DFT results

DFT-r2SCAN gives tetragonal Ca2Rh4InAs3 (P-4m2) a magnitude of C_Q(In) of 223 MHz and a highest nuclear quadrupole resonance frequency of indium of 37.2 MHz.
DFT-r2SCAN predicts that orthorhombic Ca3In2Ge3 (Cmcm) has an ε_1 at 633 nm of 13 and an ε_2 at 633 nm of 25.